Calculated properties

ZnO, -2.25% biaxial strain in the (0001) plane by PBE → harmonic average of the effective mass of holes over crystal directions 0.438 m_0 [measured: unstrained ZnO (wurtzite, P63mc): hole mass = 0.59 m_e (single value)]
SrCAs$_2$ (R$\bar{3}$m) by rev-vdW-DF2 → harmonic average of the effective mass of holes over crystal directions 0.200 m_0, c$_{11}$ 27.21 GPa, c$_{12}$ 23.09 GPa, c$_{13}$ 21.92 GPa, c$_{33}$ 48.03 GPa
HfGeO$_4$ (Cmmm) by PBE → harmonic average of the effective mass of holes over crystal directions 1.829 m_0
oldhamite (CaS), at 2 GPa by LDA → harmonic average of the effective mass of holes over crystal directions 0.437 m_0
Ca$_2$PI (R$\bar{3}$m), -0.8% biaxial strain in the (11-20) plane by PBEsol → harmonic average of the effective mass of holes over crystal directions 0.656 m_0, total energy per atom referenced to zero strain 0.955 meV atom⁻¹, average in-plane stress (σ$_{xx}$ + σ$_{yy}$)/2 (tensile > 0) -0.622 GPa
Li2O (Fm-3m), -2% biaxial strain in the (001) plane by LDA (remark: doubtful) → harmonic average of the effective mass of holes over crystal directions 1.307 m_0
ScInAl$_2$N$_4$ (P4mm), on the lattice of ScGaAl2N4 by PBEsol (remark: doubtful: the gap is so narrow that the bands may be inverted) → harmonic average of the effective mass of holes over crystal directions 0.513 m_0
β-NaN$_3$, at 2.5 GPa by PBEsol+D3(BJ) → harmonic average of the effective mass of holes over crystal directions 2.001 m_0
3C-SiC, -2% uniaxial strain along [110] by PBE → harmonic average of the effective mass of holes over crystal directions 0.505 m_0 [measured: unstrained SiC (3C, F-43m): hole mass = 0.45 m_e]
rutile SnO2 (P42/mnm), at 8 GPa by PBE → harmonic average of the effective mass of holes over crystal directions 1.421 m_0
T2-MgAl$_2$C$_2$ (P$\bar{3}$m1), -1% uniaxial strain along [11-20] by PBE (remark: doubtful) → harmonic average of the effective mass of holes over crystal directions 0.618 m_0
ZrSiC$_2$ (P3m1) by r2SCAN (remark: doubtful) → harmonic average of the effective mass of holes over crystal directions 0.425 m_0
SiGeO4 (Cmmm) by MS2 → harmonic average of the effective mass of holes over crystal directions 1.287 m_0
CuAu-ordered GaAlAs2 (P-4m2), +1.6% uniaxial strain along [001] by r2SCAN → harmonic average of the effective mass of holes over crystal directions 0.188 m_0, total energy per atom referenced to zero strain 1.386 meV atom⁻¹, tension-positive uniaxial stress 1.316 GPa
ScAlN$_2$ (P$\bar{4}$m2), +1.5% biaxial strain in the (100) plane, other dimensions held by PBE → harmonic average of the effective mass of holes over crystal directions 1.979 m_0, total energy per atom referenced to zero strain 6.619 meV atom⁻¹, average in-plane stress (σ$_{xx}$ + σ$_{yy}$)/2 (tensile > 0) 5.428 GPa
InAl2P2As (P3m1) by WC → harmonic average of the effective mass of holes over crystal directions 0.219 m_0
Cs2AgSbCl6 double perovskite (Fm-3m), +3.6% biaxial strain in the (111) plane by PBEsol → harmonic average of the effective mass of holes over crystal directions 0.393 m_0, total energy per atom referenced to zero strain 8.265 meV atom⁻¹, average in-plane stress (σ$_{xx}$ + σ$_{yy}$)/2 (tensile > 0) 1.266 GPa
zinc-blende CdTe (F-43m) by PBE → harmonic average of the effective mass of holes over crystal directions 0.131 m_0 [measured: hole mass = 0.66 m_e (zincblende)]
PbTiO3 (P4mm), at 4 GPa by LDA → harmonic average of the effective mass of holes over crystal directions 0.427 m_0
AlBPSb (P3m1) by PBEsol → harmonic average of the effective mass of holes over crystal directions 0.275 m_0, G$_{VRH}$ 57.98 GPa, polycrystalline Young's modulus (Hill) 143.5 GPa, c$_{11}$ 180.9 GPa, c$_{12}$ 49.65 GPa
Ga$_2$AlN$_3$ (P3m1) by PBE+SOC → harmonic average of the effective mass of holes over crystal directions 0.448 m_0
PbFCl-type SrFI, on the lattice of BaFI by rev-vdW-DF2 (remark: doubtful) → harmonic average of the effective mass of holes over crystal directions 2.366 m_0
rock-salt SrS (Fm-3m) by PBEsol → harmonic average of the effective mass of holes over crystal directions 0.502 m_0, G$_{VRH}$ 34.66 GPa, polycrystalline Young's modulus (Hill) 85.47 GPa, c$_{11}$ 123.0 GPa, c$_{12}$ 18.56 GPa
In$_2$GaN$_3$ (P$\bar{3}$m1) by LDA (remark: doubtful: the gap is so narrow that the bands may be inverted) → harmonic average of the effective mass of holes over crystal directions 0.602 m_0